Simulation summary

| crystal | space group | case | functional | remark | result |
|---|---|---|---|---|---|
| half-Heusler ZrNiBi | - | - | DFT-LDA | - | N(E) within ~0.4 eV of EF 0.714 states/eV per atom |
| CoNi2 | P-3m1, #164 | (0001)-oriented surface, 18.0 Å thick | PBEsol+SOC | - | work function φ 5.00 eV |
| Mg4Bi2N | I4/mmm | (100) surface, 4.3 Å film | GGA-PBEsol | doubtful | N(E) within ~0.2 eV of EF 0.340 states/eV per atom |
| MgCd3Zn2S6 | Cm | - | HSE | - | ΔEf -0.93 eV atom⁻¹ |
| Ag7Zn2Ga2 | Imm2 | - | GGA-PBEsol | - | ΔEf -0.02 eV atom⁻¹ |
| YSc2Pd4Zn | R-3m, #166 | - | HSE | - | calculated bandgap 0.00 eV |
| Ba2CaB2S6 | C2/m, #12 | (100)-oriented surface, 5.0 Å thick | HSE | - | calculated bandgap 3.35 eV |
| ζ′-Au5Sn | - | Ni at the Sn position, sublattice concentration 1/4 | DFT-LDA | doubtful: it includes the strain energy of another functional's geometry | substitution energy 1.17 eV |
| Sb4Se3 | R-3m | neutral Se vacancy (6-fold site), 28-atom cell, Sb-rich | BLYP+D3 | doubtful: it includes the strain energy of another functional's geometry | defect formation enthalpy ΔHf 1.68 eV |
| ZnTe | F-43m | Hf substituting for Zn, 1 in 16 | r²SCAN | - | M_tot per cell 2 μ_B; largest local magnetic moment (spin contribution) 1.015 μ_B |
| VNbO4 | P2/c, #13 | (001)-oriented surface, 5.0 Å thick | HSE | - | largest local magnetic moment (spin contribution) 1.590 μ_B |
| HfNi6Sn | P4/mmm | - | TM | doubtful: the average over energy may be far from the value at the Fermi level itself, and can even change the other way | N(E) within ~0.4 eV of EF 0.594 states/eV per atom |
| CoPt2Ni3 | P-3m1, #164 | (10-10)-oriented surface, 6.8 Å thick | r2SCAN+rVV10 | - | calculated bandgap 0.00 eV |
| PtBiSe | Pmn2_1, #31 | - | r²SCAN | - | lattice parameter a 4.148 angstrom; length of lattice vector b 5.314 angstrom; c lattice constant 6.502 angstrom; mass per unit volume 11.19 g/cm3; mean nearest-neighbor separation 2.643 angstrom; average nearest-neighbor distance around Bi (CN = 4) 2.768 angstrom |
| SrIn2SnO6 | R3, #146 | Rb at the Sr position, sublattice concentration 1/4 | SevenNet-l3i5+D3(BJ) (machine-learned potential) | - | substitution energy 4.55 eV |
| rubidium hydrosulfide (RbHS) | P2_1/m, #11 | (010)-oriented surface, 15.1 Å thick | r2SCAN+D3(BJ) | - | electron affinity χ 1.26 eV |